First-principles data

According to DFT-r2SCAN, Y3Ga3AlGe2 (space group P-62m) has a shear modulus of 23.2 GPa, a Young's modulus of 63.3 GPa, a Poisson ratio of 0.36, a density of 5.89 g/cm³, a hydrostatic bulk modulus of 76.2 GPa and a universal anisotropy index of 1.9.
At the DFT-r2SCAN level, HfPd2Au6 (space group C2/m) shows a shear modulus of 40.0 GPa, a Young's modulus of 111 GPa, a Poisson ratio of 0.38, a density of 16.9 g/cm³, a hydrostatic bulk modulus of 159 GPa and a universal anisotropy index of 0.53.
At the DFT-r2SCAN level, NiPdV$_2$ (space group P4/mmm, #123) shows a shear modulus of 85.5 GPa, a Young's modulus of 222 GPa, a Poisson ratio of 0.30, a density of 8.60 g/cm³, a hydrostatic bulk modulus of 183 GPa and a universal anisotropy index of 2.7.
According to DFT-r2SCAN, Al$_3$Ti$_2$ (space group Fdd2, #43) has a shear modulus of 80.8 GPa, a Young's modulus of 197 GPa, a Poisson ratio of 0.22, a density of 3.67 g/cm³, a hydrostatic bulk modulus of 118 GPa and a universal anisotropy index of 0.22.
At the DFT-r2SCAN level, N$_4$OSc$_5$ (space group Immm, #71) shows a shear modulus of 162 GPa, a Young's modulus of 385 GPa, a Poisson ratio of 0.19, a density of 4.37 g/cm³, a hydrostatic bulk modulus of 209 GPa and a universal anisotropy index of 0.01.
According to DFT-r2SCAN, CrPW (space group Pnma, #62) has a shear modulus of 105 GPa, a Young's modulus of 275 GPa, a Poisson ratio of 0.31, a density of 11.6 g/cm³, a hydrostatic bulk modulus of 245 GPa and a universal anisotropy index of 1.4.
At the DFT-r2SCAN level, Bi$_2$PdRh (space group P$\bar{3}$m1, #164) shows a shear modulus of 33.2 GPa, a Young's modulus of 90.5 GPa, a Poisson ratio of 0.36, a density of 11.9 g/cm³, a hydrostatic bulk modulus of 110 GPa and a universal anisotropy index of 0.46.
According to DFT-r2SCAN, B$_6$CoMg$_2$ (space group Pbam, #55) has a shear modulus of 155 GPa, a Young's modulus of 366 GPa, a Poisson ratio of 0.18, a density of 3.66 g/cm³, a hydrostatic bulk modulus of 185 GPa and a universal anisotropy index of 0.44.
At the DFT-r2SCAN level, Cu$_2$InS$_2$Se (space group Cc, #9) shows a shear modulus of 23.2 GPa, a Young's modulus of 63.1 GPa, a Poisson ratio of 0.36, a density of 5.12 g/cm³, a hydrostatic bulk modulus of 74.0 GPa and a universal anisotropy index of 1.2.
According to DFT-r2SCAN, Y3Al3Si (space group Imm2) has a shear modulus of 49.4 GPa, a Young's modulus of 121 GPa, a Poisson ratio of 0.22, a density of 3.85 g/cm³, a hydrostatic bulk modulus of 70.4 GPa and a universal anisotropy index of 0.68.
At the r²SCAN+U level, Ca8Zn3CoSi8O28 (space group P-4) shows a shear modulus of 38.1 GPa, a Young's modulus of 101 GPa, a Poisson ratio of 0.33, a density of 3.40 g/cm³, a hydrostatic bulk modulus of 98.7 GPa and a universal anisotropy index of 0.73.
According to DFT-r2SCAN, Mn4CoNi3Ge4 (space group Pm) has a shear modulus of 54.1 GPa, a Young's modulus of 141 GPa, a Poisson ratio of 0.30, a density of 7.76 g/cm³, a hydrostatic bulk modulus of 116 GPa and a universal anisotropy index of 0.28.
According to r²SCAN+rVV10, AsBa$_2$Sb (space group Cm, #8) has a shear modulus of 18.0 GPa, a Young's modulus of 45.9 GPa, a Poisson ratio of 0.28, a density of 5.39 g/cm³, a hydrostatic bulk modulus of 34.2 GPa and a universal anisotropy index of 1.0.
At the DFT-r2SCAN level, AlCu$_6$Zn$_5$ (space group Cmmm, #65) shows a shear modulus of 44.3 GPa, a Young's modulus of 120 GPa, a Poisson ratio of 0.35, a density of 8.14 g/cm³, a hydrostatic bulk modulus of 136 GPa and a universal anisotropy index of 10.
At the DFT-r2SCAN level, Ru$_4$SbSc$_3$ (space group R$\bar{3}$m, #166) shows a shear modulus of 74.8 GPa, a Young's modulus of 196 GPa, a Poisson ratio of 0.31, a density of 8.46 g/cm³, a hydrostatic bulk modulus of 170 GPa and a universal anisotropy index of 0.20.
According to DFT-r2SCAN, LaCO (space group C2/m) has a shear modulus of 27.0 GPa, a Young's modulus of 73.8 GPa, a Poisson ratio of 0.37, a density of 5.34 g/cm³, a hydrostatic bulk modulus of 88.4 GPa and a universal anisotropy index of 5.1.